Simulation summary

- 4H-carborundum [P6_3mc], (Ti_Si–Cl_C) defect complex, 4H polytype, charge +1, spin 1, on the quasi-cubic site of C and the quasi-cubic site of Si, about Cs symmetry, nucleus: Si with 4 C at 1.88 to 1.90 Å, 5.68 Å from the atom with the most spin: hybrid DFT (HSE06) (remark: the ground state is unsure; the isotropic part lacks core polarization) isotropic ²⁹Si hyperfine coupling a -41.8 MHz, axial ²⁹Si hyperfine coupling b (A∥ = a + 2b) -1.07 MHz